First-principles data

crystal	theory	remark	result
epitaxial Os strained to the in-plane lattice of Ti(0001)	RPBE	the same calculation in r2SCAN+rVV10 missed its lab check on wetting; the slab's magnetism may be an artefact	energy per atom to add monolayer 3 from the unstrained bulk metal 0.19 eV
epitaxial Os strained to the in-plane lattice of Ni(100)	RPBE	the same calculation in r2SCAN+rVV10 missed its lab check on wetting	energy per atom to add monolayer 3 from the unstrained bulk metal 0.63 eV
copper film strained to the in-plane lattice constant of bare cubic TaN(100)	PBEsol	the same calculation in r2SCAN+rVV10 missed its lab check on wetting; a form with a torn or sheared substrate is lower; includes a change of the substrate itself; a soft, vacancy-free slab, unlike the real crystal; the slab's layers can slide, which moves energies by 0.2 eV	energy per atom to add monolayer 3 from the unstrained bulk metal 0.25 eV
epitaxial Ru strained to the in-plane lattice of Ti(0001)	PBEsol	the same calculation in r2SCAN+rVV10 missed its lab check on wetting; the slab's magnetism may be an artefact	energy per atom to add monolayer 3 from the unstrained bulk metal 0.18 eV
vanadium film strained to the in-plane lattice constant of bare cubic TaN(100)	PBEsol	the same calculation in r2SCAN+rVV10 missed its lab check on wetting; a layer relaxed to another structure in this method; a soft, vacancy-free slab, unlike the real crystal; the slab's layers can slide, which moves energies by 0.2 eV	energy per atom to add monolayer 3 from the unstrained bulk metal -0.08 eV
epitaxial Cu strained to the in-plane lattice of Pt(110)	rev-vdW-DF2	the same calculation in r2SCAN+rVV10 missed its lab check on wetting; two layers have merged into one denser, buckled layer	energy per atom to add monolayer 3 from the unstrained bulk metal -0.09 eV
pseudomorphic Re on monolayer WSe2	rev-vdW-DF2	the same calculation in r2SCAN+rVV10 missed its lab check on wetting	energy per atom to add monolayer 3 from the unstrained bulk metal 1.56 eV
epitaxial Pb strained to the in-plane lattice of Nb(100)	PBEsol	the same calculation in r2SCAN+rVV10 missed its lab check on wetting; a layer relaxed to another structure in this method	energy per atom to add monolayer 3 from the unstrained bulk metal 0.06 eV
epitaxial Pb strained to the in-plane lattice of W(100)	rev-vdW-DF2	the same calculation in r2SCAN+rVV10 missed its lab check on wetting; a layer relaxed to another structure in this method	energy per atom to add monolayer 3 from the unstrained bulk metal 0.16 eV; energy per atom to bury the first monolayer under the substrate's top layer 4.38 eV
pseudomorphic Mg on bare cubic TaN(100)	PBEsol	the same calculation in r2SCAN+rVV10 missed its lab check on wetting; a soft, vacancy-free slab, unlike the real crystal; the slab's layers can slide, which moves energies by 0.2 eV	energy per atom to add monolayer 3 from the unstrained bulk metal 0.01 eV
epitaxial V strained to the in-plane lattice of Cu(110)	RPBE	the same calculation in r2SCAN+rVV10 missed its lab check on wetting; a layer relaxed to another structure in this method	energy per atom to add monolayer 3 from the unstrained bulk metal 0.14 eV
pseudomorphic Zn on Au(110)	PBEsol	the same calculation in r2SCAN+rVV10 missed its lab check on wetting; two layers have merged into one denser, buckled layer	energy per atom to add monolayer 3 from the unstrained bulk metal -0.22 eV; energy to add 2 monolayers together from the unstrained bulk metal, per cell with one atom in each -0.35 eV
pseudomorphic Ta on bare cubic TaN(100)	r2SCAN+rVV10	this method missed its lab check on wetting; includes a change of the substrate itself; a soft, vacancy-free slab, unlike the real crystal; the slab's layers can slide, which moves energies by 0.2 eV	energy per atom to add monolayer 3 from the unstrained bulk metal -0.13 eV
pseudomorphic Pt on bare cubic TaN(100)	rev-vdW-DF2	the same calculation in r2SCAN+rVV10 missed its lab check on wetting; includes a change of the substrate itself; a soft, vacancy-free slab, unlike the real crystal; the slab's layers can slide, which moves energies by 0.2 eV	energy per atom to add monolayer 3 from the unstrained bulk metal -0.03 eV
epitaxial Ni strained to the in-plane lattice of Au(110)	r2SCAN+rVV10	this method missed its lab check on wetting; two layers have merged into one denser, buckled layer	energy per atom to add monolayer 3 from the unstrained bulk metal -0.03 eV
epitaxial Al strained to the in-plane lattice of Mo(110)	RPBE	the same calculation in r2SCAN+rVV10 missed its lab check on wetting; a layer relaxed to another structure in this method	energy per atom to add monolayer 3 from the unstrained bulk metal 0.05 eV
pseudomorphic Zr on bare TiN(111), ending in Ti	PBEsol	the same calculation in r2SCAN+rVV10 missed its lab check on wetting; the slab's magnetism may be an artefact	energy per atom to add monolayer 3 from the unstrained bulk metal 0.05 eV
epitaxial W film lattice-matched in plane to single-layer WSe2	r2SCAN+rVV10	this method missed its lab check on wetting	energy per atom to add monolayer 3 from the unstrained bulk metal 1.61 eV
pseudomorphic Os on Au(110)	r2SCAN+rVV10	this method missed its lab check on wetting; two layers have merged into one denser, buckled layer	energy per atom to add monolayer 3 from the unstrained bulk metal 0.61 eV
Fe grown pseudomorphically on clean TiN(111) with Ti termination	PBEsol	the same calculation in r2SCAN+rVV10 missed its lab check on wetting; the slab's magnetism may be an artefact	energy per atom to add monolayer 3 from the unstrained bulk metal 0.67 eV
epitaxial Co strained to the in-plane lattice of Rh(110)	rev-vdW-DF2	the same calculation in r2SCAN+rVV10 missed its lab check on wetting; two layers have merged into one denser, buckled layer	energy per atom to add monolayer 3 from the unstrained bulk metal -0.12 eV
epitaxial Co strained to the in-plane lattice of Pd(110)	rev-vdW-DF2	the same calculation in r2SCAN+rVV10 missed its lab check on wetting; two layers have merged into one denser, buckled layer	energy per atom to add monolayer 3 from the unstrained bulk metal -0.32 eV
epitaxial Ir strained to the in-plane lattice of Pt(100)	r2SCAN+rVV10	this method missed its lab check on wetting; the program warned about an electronic state	energy per atom to add monolayer 3 from the unstrained bulk metal 0.05 eV; energy per atom to bury the first monolayer under the substrate's top layer -0.62 eV
pseudomorphic Ni on Al(110)	r2SCAN+rVV10	this method missed its lab check on wetting; two layers have merged into one denser, buckled layer; includes a change of the substrate itself; a form with a torn or sheared substrate is lower	energy per atom to add monolayer 3 from the unstrained bulk metal -0.27 eV; energy to add 3 monolayers together from the unstrained bulk metal, per cell with one atom in each 0.19 eV
epitaxial Ti strained to the in-plane lattice of Mo(110)	PBEsol	the same calculation in r2SCAN+rVV10 missed its lab check on wetting; a layer relaxed to another structure in this method	energy per atom to add monolayer 3 from the unstrained bulk metal 0.07 eV
pseudomorphic Nb on Pd(100)	r2SCAN+rVV10	this method missed its lab check on wetting; the program warned about an electronic state; the slab's magnetism may be an artefact	energy per atom to add monolayer 3 from the unstrained bulk metal 0.28 eV
cobalt film strained to the in-plane lattice constant of bare cubic TaN(100)	RPBE	the same calculation in r2SCAN+rVV10 missed its lab check on wetting; includes a change of the substrate itself; a soft, vacancy-free slab, unlike the real crystal; the slab's layers can slide, which moves energies by 0.2 eV	energy per atom to add monolayer 3 from the unstrained bulk metal 0.05 eV
pseudomorphic Pd on bare cubic TaN(100)	RPBE	the same calculation in r2SCAN+rVV10 missed its lab check on wetting; this method wrongly makes the bulk metal magnetic; includes a change of the substrate itself; a form with a torn or sheared substrate is lower; a soft, vacancy-free slab, unlike the real crystal; the slab's layers can slide, which moves energies by 0.2 eV	energy per atom to add monolayer 3 from the unstrained bulk metal 0.15 eV
epitaxial Ni strained to the in-plane lattice of Pd(100)	r2SCAN+rVV10	this method missed its lab check on wetting; the program warned about an electronic state; the slab's magnetism may be an artefact	energy per atom to add monolayer 3 from the unstrained bulk metal 0.18 eV
nickel film strained to the in-plane lattice constant of bare cubic TaN(100)	RPBE	the same calculation in r2SCAN+rVV10 missed its lab check on wetting; includes a change of the substrate itself; a soft, vacancy-free slab, unlike the real crystal; the slab's layers can slide, which moves energies by 0.2 eV	energy per atom to add monolayer 3 from the unstrained bulk metal 0.02 eV
epitaxial Os strained to the in-plane lattice of Zr(0001)	rev-vdW-DF2	the same calculation in r2SCAN+rVV10 missed its lab check on wetting; a layer relaxed to another structure in this method	energy per atom to add monolayer 3 from the unstrained bulk metal 0.93 eV
pseudomorphic Os on Ag(110)	rev-vdW-DF2	the same calculation in r2SCAN+rVV10 missed its lab check on wetting; two layers have merged into one denser, buckled layer	energy per atom to add monolayer 3 from the unstrained bulk metal 0.73 eV